Computed values

O interstitial at the coincidence-site-lattice interface between B20 CoSi(001) and N-terminated TiN(111) (one solute per 1.15 nm² of interface, lattice-matched at 6:15 surface cells with a 0° twist, mismatch strain of 1.5% and -2.4% taken up by TiN) was studied in RPBE (remark: not checked against measurements; an idealized interface, with no sites tried inside the TiN; the host has moments that may be an artifact; the interface was relaxed in a higher electronic state), where its energy of the solute at its most stable segregation site minus that at an interstitial site in bulk CoSi equals -3.05 eV.
Within DFT (r2SCAN), interstitial C at the coincidence interface of B20 CoSi(001) with O-terminated α-quartz SiO2(0001) (one solute atom per 1.54 nm², matched at 8:7 surface cells, rotated by 0°, SiO2 strained by 2.9% and 1.8%) (remark: not checked against measurements; an idealized interface, with no sites tried inside the SiO2; the partner has distorted; may not be fully relaxed; the host has moments that may be an artifact; the interface was relaxed in a higher electronic state) is found to have an energy of the solute at its most stable segregation site minus that at an interstitial site in bulk CoSi of -4.07 eV.